First-principles data

| compound | symmetry | case | method | remark | result |
|---|---|---|---|---|---|
| HfGeO4 (hafnium germanate) | Pmmm, no. 47 | - | DFT (PBE) | - | lowest ω_opt(Γ) (< 0 if imaginary) 58.03 cm-1 |
| wurtzite InN | P63mc | +1.2% biaxial strain in the (0001) plane | DFT (PBE) | - | lowest ω_opt(Γ) (< 0 if imaginary) 86.14 cm-1 |
| PdAl2 | Fm-3m, no. 225 | - | DFT (PBE) | - | lowest ω_opt(Γ) (< 0 if imaginary) 231.6 cm-1 |
| CuPt-type InGaAs2 | - | -1.5% biaxial strain in the (0001) plane | DFT (PBE) | - | lowest ω_opt(Γ) (< 0 if imaginary) 45.60 cm-1 |
| AlB2-type hafnium diboride | - | +1.6% uniaxial strain along [0001] | DFT (PBEsol) | - | lowest ω_opt(Γ) (< 0 if imaginary) 440.9 cm-1 |
| AlCu | P4/mmm, no. 123 | +0.75% biaxial strain in the (001) plane | DFT (PBEsol) | - | lowest ω_opt(Γ) (< 0 if imaginary) 232.9 cm-1 |
| HfTaN2 | P-6m2, no. 187 | +1.5% uniaxial strain along [0001], other dimensions held | PET-OMAD-S (machine-learned potential) | - | lowest ω_opt(Γ) (< 0 if imaginary) 107.0 cm-1 |
| Li3Ge | Fm-3m, no. 225 | - | PET-OMAD-S (machine-learned potential) | - | lowest ω_opt(Γ) (< 0 if imaginary) 221.5 cm-1 |
| Au2In2Bi | P3m1 | - | PET-OMat-S (machine-learned potential) | - | lowest ω_opt(Γ) (< 0 if imaginary) 15.09 cm-1 |
| SiGe | R3m | - | DFT (PBEsol) | - | lowest ω_opt(Γ) (< 0 if imaginary) 57.05 cm-1 |
| InGaPAs | Pmm2, no. 25 | - | DFT (PBE) | - | lowest ω_opt(Γ) (< 0 if imaginary) 67.73 cm-1 |
| CoPt2NiSi4 | Pm, no. 6 | - | SevenNet-0 (machine-learned potential) | - | lowest ω_opt(Γ) (< 0 if imaginary) 65.21 cm-1 |
| KZn2Al2 | I4/mmm, no. 139 | - | DFT-LDA | - | lowest ω_opt(Γ) (< 0 if imaginary) 39.63 cm-1 |
| SnSi3 | P3m1, no. 156 | - | GFN1-xTB (tight binding) | - | lowest ω_opt(Γ) (< 0 if imaginary) 39.71 cm-1 |
| Rb3ZnCl5 | I4/mcm, no. 140 | - | PET-OMat-S (machine-learned potential) | - | lowest ω_opt(Γ) (< 0 if imaginary) 27.08 cm-1 |
| In5ScN6 | Pmm2, no. 25 | - | DFT (PBE) | - | lowest ω_opt(Γ) (< 0 if imaginary) 59.71 cm-1 |
| Zn2SeS | P3m1, no. 156 | +2% uniaxial strain along [11-20] | r2SCAN+D3(BJ)-ATM | - | lowest ω_opt(Γ) (< 0 if imaginary) 46.09 cm-1; average high-frequency dielectric constant 5.842; orientationally averaged refractive index in the long-wavelength limit 2.417 |
| HfTiO4 | I-4m2 | - | DFT-LDA | doubtful | lowest ω_opt(Γ) (< 0 if imaginary) -46.31 cm-1 |
| CdI2-type magnesium bromide | - | +1% biaxial strain in the (0001) plane | PBE+D3(BJ) | - | lowest ω_opt(Γ) (< 0 if imaginary) 93.61 cm-1; average high-frequency dielectric constant 3.411; orientationally averaged refractive index in the long-wavelength limit 1.847 |
| TiW | Cmmm, no. 65 | -2% biaxial strain in the (001) plane | PET-OMat-S (machine-learned potential) | - | lowest ω_opt(Γ) (< 0 if imaginary) 141.5 cm-1 |
| TaNb2VO10 | Pm, no. 6 | - | PET-OMat-S+D3(BJ) (machine-learned potential) | - | lowest ω_opt(Γ) (< 0 if imaginary) 14.45 cm-1 |
| Sn2PbSi5 | P-42m | - | SevenNet-0 (machine-learned potential) | - | lowest ω_opt(Γ) (< 0 if imaginary) 55.47 cm-1 |
| Pt2PdNiSi4 | Pm | - | MACE-MPA-0 (machine-learned potential) | - | lowest ω_opt(Γ) (< 0 if imaginary) 56.36 cm-1 |
| Ru2CoPdSi8 | R3m, no. 160 | - | PET-OMat-S (machine-learned potential) | - | lowest ω_opt(Γ) (< 0 if imaginary) 58.91 cm-1 |